[r²SCAN] MoB on SiGe(001): energy per unit interface area = 1.80 J/m²
[r²SCAN] film of RhSi on AlGaAs2(001): energy per unit interface area = 1.26 J/m²
[r²SCAN] film of Hf5Ge3 on 6H-SiC(0001): energy per unit interface area = 1.80 J/m²
[r²SCAN] film of Ir2Si on AlAs(110): energy per unit interface area = 1.15 J/m²
[r²SCAN] film of LaSi on AlGaAs2(110): energy per unit interface area = -0.61 J/m²
[r²SCAN] Sr on CdSe(0001): energy per unit interface area = -3.84 J/m²
[r²SCAN] film of ScNi2Ga on 6H-SiC(000-1): energy per unit interface area = 1.30 J/m²
[r²SCAN] film of Zr2Ni on ZnO(0001): energy per unit interface area = -6.78 J/m²
[r²SCAN] film of Pt2Si on Si(110), with Sb segregated at the interface: energy per unit interface area = 0.62 J/m²
[r²SCAN] Ir on InP(110): energy per unit interface area = 0.79 J/m²
[r²SCAN] film of TiAl3 on Ga2AsSb(001): energy per unit interface area = 1.10 J/m²
[r²SCAN] film of MgRh on ZnO(000-1): energy per unit interface area = -0.39 J/m²